DFT results

W<sub>2</sub>MoSe<sub>3</sub>STe<sub>2</sub> (Cm, no. 8); PET-OMAD-S+D3(BJ) (machine-learned potential); modulus of rigidity (Hill average): 47.89 GPa; isotropic Young's modulus in the Voigt–Reuss–Hill (VRH) scheme: 118.2 GPa; maximum phonon frequency at Γ (simulation cell): 388.6 1/cm; mixing energy relative to W<sub>2</sub>MoS<sub>4</sub>Te<sub>2</sub> and W<sub>2</sub>MoSe<sub>4</sub>Te<sub>2</sub> in the Cm structure: -0.135 meV atom⁻¹; Voigt-Reuss-Hill Poisson ratio ν<sub>VRH</sub>: 0.234
BeZnSn<sub>2</sub>As<sub>4</sub> (I-42m, no. 121); PET-MAD-S 1.6 (machine-learned potential); modulus of rigidity (Hill average): 36.59 GPa; isotropic Young's modulus in the Voigt–Reuss–Hill (VRH) scheme: 91.38 GPa; stiffness matrix element C11: 95.25 GPa; stiffness matrix element C12: 44.30 GPa; stiffness matrix element C13: 43.51 GPa; stiffness matrix element C33: 92.53 GPa
Ba<sub>3</sub>Lu<sub>2</sub>O<sub>6</sub> (I4/mmm, no. 139); MACE-MPA-0+D3(BJ) (machine-learned potential); modulus of rigidity (Hill average): 33.97 GPa; isotropic Young's modulus in the Voigt–Reuss–Hill (VRH) scheme: 90.82 GPa; stiffness matrix element C11: 135.9 GPa; stiffness matrix element C12: 110.0 GPa; stiffness matrix element C13: 55.05 GPa; stiffness matrix element C33: 133.3 GPa
Ni12Zn3Ge (Im-3m); MACE-MPA-0 (machine-learned potential); modulus of rigidity (Hill average): 66.36 GPa; isotropic Young's modulus in the Voigt–Reuss–Hill (VRH) scheme: 175.4 GPa; maximum phonon frequency at Γ (simulation cell): 252.6 1/cm; mixing energy relative to Ni<sub>3</sub>Ge and Ni<sub>3</sub>Zn in the Pm-3m structure: -8.101 meV atom⁻¹; Voigt-Reuss-Hill Poisson ratio ν<sub>VRH</sub>: 0.321; polycrystalline longitudinal sound velocity: 5.343 km s⁻¹